Computed values

Task: estimate the r2SCAN+U result for NaMn$_2$VF$_8$ (space group Cmmm).
Answer: quadrupole coupling size (Mn) 20.4 MHz, highest NQR line (Mn) 6.10 MHz, field gradient Vzz (V) -8.20 ×10²¹ V/m², field gradient's asymmetry (V) 0.15, quadrupole coupling size (V) 10.3 MHz and highest NQR line (V) 2.20 MHz

Task: estimate the r2SCAN result for La$_3$Pd$_2$Ga$_3$ (space group P$\bar{6}$2m).
Answer: quadrupole coupling size (Pd) 215 MHz, highest NQR line (Pd) 64.4 MHz, field gradient Vzz (Ga) -4.93 ×10²¹ V/m², field gradient's asymmetry (Ga) 0.13, quadrupole coupling size (Ga) 20.4 MHz and highest NQR line (Ga) 10.2 MHz

Task: estimate the r2SCAN result for CsC4O2N2H3S (space group C2/m).
Answer: quadrupole coupling size (O) 7.56 MHz, highest NQR line (O) 2.03 MHz, field gradient Vzz (N) -5.45 ×10²¹ V/m², field gradient's asymmetry (N) 0.62, quadrupole coupling size (N) 2.69 MHz and highest NQR line (N) 2.44 MHz

Q: What does r2SCAN+rVV10 give for C$_6$H$_8$BrNO (space group P2$_1$/c)?
A: The quadrupole coupling size (N) is 1.19 MHz, the highest NQR line (N) is 0.953 MHz, the field gradient Vzz (Br) is 6.04 ×10²¹ V/m², the field gradient's asymmetry (Br) is 0.59, the quadrupole coupling size (Br) is 45.1 MHz and the highest NQR line (Br) is 23.8 MHz.

Q: What does r2SCAN give for LaCo$_2$Ga$_5$ (space group Immm)?
A: The quadrupole coupling size (Co) is 9.64 MHz and the highest NQR line (Co) is 1.93 MHz.

Task: estimate the r2SCAN result for ScHf$_2$Co (space group Cmcm).
Answer: quadrupole coupling size (Hf) 941 MHz, highest NQR line (Hf) 195 MHz, field gradient Vzz (Co) -3.15 ×10²¹ V/m², field gradient's asymmetry (Co) 0.67, quadrupole coupling size (Co) 32.0 MHz and highest NQR line (Co) 6.53 MHz

Q: What does r2SCAN give for BaCoSn3 (space group I4mm)?
A: The quadrupole coupling size (Co) is 9.53 MHz and the highest NQR line (Co) is 2.04 MHz.

Task: estimate the r2SCAN+rVV10 result for Ba$_6$Ge$_2$I$_3$Cl (space group C2/m).
Answer: quadrupole coupling size (Cl) 4.22 MHz and highest NQR line (Cl) 2.12 MHz

Task: estimate the r2SCAN result for Hf$_2$NbSn (space group P4/mmm).
Answer: quadrupole coupling size (Nb) 84.8 MHz, highest NQR line (Nb) 14.1 MHz, field gradient Vzz (Sn) -4.38 ×10²¹ V/m² and field gradient's asymmetry (Sn) 0.00

Q: What does r2SCAN+rVV10 give for C7H7NO5S (space group P-1)?
A: The quadrupole coupling size (S) is 15.0 MHz and the highest NQR line (S) is 7.54 MHz.

Q: What does r2SCAN give for BaHf$_2$F$_{11}$ (space group Ibam)?
A: The quadrupole coupling size (Hf) is 1917 MHz and the highest NQR line (Hf) is 401 MHz.

Q: What does r2SCAN give for CaCuSn$_2$ (space group P2$_1$/m)?
A: The quadrupole coupling size (Cu) is 7.66 MHz and the highest NQR line (Cu) is 3.90 MHz.